[CCSD(T)//ωB97X-D3(BJ)] polar dissociation of an isolated NbO2Br molecule to NbOBr⁺ and O⁻ by electron impact (remark: not checked against measurements; some of this molecule's thresholds have a large triples correction): thermochemical threshold Eth(0 K) = 13.24 eV
[CCSD(T)//ωB97X-D3(BJ)] dissociative electron attachment to gas-phase SnH2(vinyl) yielding SnH2⁻ and neutral C2H3 (remark: not checked against measurements): thermochemical threshold Eth(0 K) = 0.88 eV
[ωB97M-V//ωB97X-D3(BJ)] gas-phase electron-impact dissociative ionization TiCl4(AsH3) + e⁻ → AsH3⁺ + TiCl4 + 2e⁻ (remark: not checked against measurements): thermochemical threshold Eth(0 K) = 9.73 eV
[r²SCAN-D4//ωB97X-D3(BJ)] Cl-atom loss on electron ionization of gaseous TiCl4(AsH3) (products: TiCl3(AsH3)⁺ + Cl + 2 e⁻) (remark: not checked against measurements): thermochemical threshold Eth(0 K) = 10.86 eV
[r²SCAN-D4//ωB97X-D3(BJ)] electron-attachment-induced fragmentation of vapor-phase CuHF into CuH⁻ and neutral F (remark: not checked against measurements): thermochemical threshold Eth(0 K) = 2.94 eV
[ωB97M-V//ωB97X-D3(BJ)] the gas-phase ion-pair formation e⁻ + GaH2Cl → GaHCl⁺ + H⁻ + e⁻ (remark: not checked against measurements): thermochemical threshold Eth(0 K) = 10.05 eV
[CCSD(T)//ωB97X-D3(BJ)] gas-phase dissociative electron attachment e⁻ + SiMeI → SiMe⁻ + I (remark: not checked against measurements): thermochemical threshold Eth(0 K) = 2.18 eV
[ωB97M-V//ωB97X-D3(BJ)] gas-phase dissociative ionization e⁻ + GeH2(iBu) → GeH2⁺ (as loosely held pieces) + iBu + 2 e⁻ (remark: not checked against measurements): thermochemical threshold Eth(0 K) = 10.73 eV
[B2GP-PLYP-D3(BJ)//ωB97X-D3(BJ)] gas-phase electron-impact dissociative ionization SiHFI2 + e⁻ → I⁺ + SiHFI + 2e⁻ (remark: not checked against measurements): thermochemical threshold Eth(0 K) = 13.40 eV
[B2GP-PLYP-D3(BJ)//ωB97X-D3(BJ)] electron-induced dipolar dissociation of gaseous CuCl(NH2) into CuCl⁺ and NH2⁻ (remark: not checked against measurements; the double hybrid and the other functionals disagree): thermochemical threshold Eth(0 K) = 10.98 eV
[B2GP-PLYP-D3(BJ)//ωB97X-D3(BJ)] the gas-phase dissociative ionization e⁻ + NbF4 → NbF3⁺ + F + 2 e⁻ (remark: not checked against measurements): thermochemical threshold Eth(0 K) = 13.99 eV
[B2GP-PLYP-D3(BJ)//ωB97X-D3(BJ)] gas-phase dissociative ionization e⁻ + AlH(nPr) → Al(nPr) + H⁺ + 2 e⁻ (remark: not checked against measurements): thermochemical threshold Eth(0 K) = 15.57 eV
[B2GP-PLYP-D3(BJ)//ωB97X-D3(BJ)] reaction Ru(CO)4(OH2)(g) + e⁻ → Ru(CO)4⁺(g) + H2O(g) + 2e⁻ (remark: not checked against measurements): thermochemical threshold Eth(0 K) = 8.05 eV
[PBE0-D3(BJ)//ωB97X-D3(BJ)] gas-phase dissociative ionization e⁻ + InH3(PMe3) → InH3⁺ (as loosely held pieces) + PMe3 + 2 e⁻ (remark: not checked against measurements): thermochemical threshold Eth(0 K) = 10.40 eV
[ωB97M-V//ωB97X-D3(BJ)] gas-phase electron-impact dissociative ionization ZrCl4(OH2) + e⁻ → Cl⁺ + ZrCl3(OH2) + 2e⁻ (remark: not checked against measurements): thermochemical threshold Eth(0 K) = 17.70 eV
[ωB97M-V//ωB97X-D3(BJ)] gas-phase dissociative ionization e⁻ + AlH2(iBu) → AlH2 + iBu⁺ (rearranged) + 2 e⁻ (remark: not checked against measurements): thermochemical threshold Eth(0 K) = 9.75 eV